When hafnium monochloride (space group R-3m, No. 166) is calculated with r2SCAN, the volume is 22.6 Å³ per atom. We ran r2SCAN on carbon (space group Fd-3m, No. 227) and found that its total magnetic moment per atom is 0.00 μ_B/atom. When Ti3SnO8 (space group P2, No. 3) is calculated with r2SCAN, the calculated band gap is 2.85 eV. We ran r2SCAN on CaPtSi3 (space group I4mm, No. 107) and found that its bulk modulus B is 112 GPa.